With r2SCAN+rVV10, we obtain for B1 scandium phosphide a shear modulus of 71 GPa and a Young's modulus of 174 GPa.

With r²SCAN, we obtain for Hf3N4 (space group P63/m) a shear modulus of 58 GPa and a Young's modulus of 159 GPa.

Calculations on CuLiO2 (space group C2/m, monoclinic) with r2SCAN+U+rVV10 yield a shear modulus of 53 GPa and a Young's modulus of 134 GPa.

With r²SCAN, we obtain for pyrochlore samarium dititanate a shear modulus of 107 GPa and a Young's modulus of 274 GPa.

Calculations on InAu2La2 (space group P4/mbm, tetragonal) with r2SCAN+rVV10 yield a shear modulus of 26 GPa and a Young's modulus of 69 GPa.

With r²SCAN, we obtain for Zr3B4C (space group R-3m) a shear modulus of 216 GPa and a Young's modulus of 496 GPa.

Calculations on Sr4NaB3N6 (space group Im-3m, cubic) with r2SCAN+rVV10 yield a shear modulus of 45 GPa and a Young's modulus of 115 GPa.

Calculations on Ba2RhZn (space group P63/mmc) with r2SCAN+rVV10 yield a shear modulus of 7 GPa and a Young's modulus of 18 GPa.

Calculations on LiNaCsSb (space group P2_1/m, monoclinic) with r2SCAN+rVV10 yield a shear modulus of 9 GPa and a Young's modulus of 21 GPa.

Calculations on WC-type ZrSe with r²SCAN yield a shear modulus of 77 GPa and a Young's modulus of 193 GPa.

Calculations on sigma-nickel pyrophosphate (space group P2_1/c, monoclinic) with r2SCAN+U yield a shear modulus of 73 GPa and a Young's modulus of 186 GPa.

Calculations on Hg2ScIn3Sn2S12 (space group C2/m) with r2SCAN+rVV10 yield a shear modulus of 21 GPa and a Young's modulus of 57 GPa.

With r2SCAN+rVV10, we obtain for SnHgLi2Te4 (space group I-42m, tetragonal) a shear modulus of 11 GPa and a Young's modulus of 29 GPa.

With GGA-PBEsol, we obtain for HfNb3Ge4Sb3Te (space group P4mm) a shear modulus of 81 GPa and a Young's modulus of 200 GPa.

With r²SCAN, we obtain for TaIrO4 (space group I4_1md, tetragonal) a shear modulus of 88 GPa and a Young's modulus of 236 GPa.

With r²SCAN, we obtain for AlCrB4 (space group P6/mmm, hexagonal) a shear modulus of 147 GPa and a Young's modulus of 351 GPa.